Computed values

actinium platinum iodide AcPtI, two-dimensional (2D) nanosheet | rMGGAC | calculated maximum gap around the Fermi energy: 0.932 eV | calculated HOMO-LUMO gap: 0.932 eV
thortveitite-type indium disilicate, Zr substitutional on In, 1 in 8 | MS0 | calculated maximum gap around the Fermi energy: 3.544 eV | calculated HOMO-LUMO gap: 0.000 eV
Ge4 O12 Ti1 Zr1 in C2, monoclinic, neutral O vacancy defect (site 2 of 6), 36-atom cell | r2SCAN meta-GGA | calculated maximum gap around the Fermi energy: 2.532 eV | calculated HOMO-LUMO gap: 2.532 eV
Al5 As5 In2 P2 in Cm, monoclinic, neutral P-on-In antisite (next to 4 As), 42-atom cell | SCAN+rVV10 | calculated maximum gap around the Fermi energy: 0.756 eV | calculated HOMO-LUMO gap: 0.496 eV
rubidium chloride in R3m, rhombohedral, Cs substitutional on Rb (site 1 of 2), 1 in 14 | HSE06 hybrid DFT | calculated maximum gap around the Fermi energy: 6.074 eV | calculated HOMO-LUMO gap: 6.074 eV [expt.: undoped RbCl (Fm-3m): band gap = 8.3 eV]
W2Mo2STe7 in P1, Se substituting for Te (site 6 of 7), 1 in 14 | HSE06 hybrid DFT | calculated maximum gap around the Fermi energy: 1.033 eV | calculated HOMO-LUMO gap: 1.033 eV
inverse spinel nickel manganite in Imma, orthorhombic, neutral O vacancy defect (next to 3 Mn and 1 Ni), 28-atom cell | HSE06 hybrid DFT | calculated maximum gap around the Fermi energy: 1.344 eV | calculated HOMO-LUMO gap: 1.344 eV | net magnetic moment of the simulation cell (spin only): 2 μ_B | highest spin moment of any atom: 4.446 μ_B
Zr2N2O in C2/m, neutral N vacancy (5-fold site), 30-atom cell | r2SCAN+rVV10 | calculated maximum gap around the Fermi energy: 1.089 eV | calculated HOMO-LUMO gap: 0.000 eV